crystal & system & theory & remark & result \\
\hline
bare TiN(100) slab & reaction C4H7O2* → C4H7O* + O* at a full inhibitor layer of butanoic acid (bound by nPrCOOH → C4H7O2* + ½ H2; 5.6 per nm²), 1.78 nm² periodic slab model & r2SCAN+rVV10 & this method missed its lab check on layers' densities and losses & Ea 2.35 eV \\
a-HfO₂ (6.7 OH/nm²) & reaction O-[C4H12NSi]* + Hf(OiPr)4 → O-Hf(OiPr)3* + [C4H12NSi]OiPr (Hf(OiPr)4 = tetraisopropoxohafnium) at a full inhibitor layer of bis(dimethylamino)dimethylsilane (bound by SiMe2(NMe2)2 + H* → SiC4H12N* + C2H7N; 1.7 per nm²), less one molecule per cell,, 1.19 nm² periodic slab model & optB88-vdW//r2SCAN+rVV10 & not checked against measurements; crowded by its periodic images; one patch of a glass that a learned potential made & Ea from the adsorbed state 1.58 eV \\
NH₂-covered SiO₂(101) in the α-cristobalite phase with an areal density of 4.9 NH₂/nm² & reaction N-H* + Hf(NEtMe)4 → N-Hf(NEtMe)3* + HNEtMe (Hf(NEtMe)4 = tetrakis(ethylmethylamido)hafnium), 1.63 nm² periodic slab model & r2SCAN+rVV10 & this method missed its lab check on barriers; the slab has a lower form; the surface is metastable, as it has a lower form & Ea from the adsorbed state 0.40 eV; transition-state energy relative to the separated reactants -0.52 eV \\